First-principles data

We ran sX-LDA on In2TeSe in P3m1 and found that its mean atomic volume is 31.6 A^3/atom.

When Hg3STe2 in Imm2 is calculated with r²SCAN, the bulk modulus B is 44 GPa.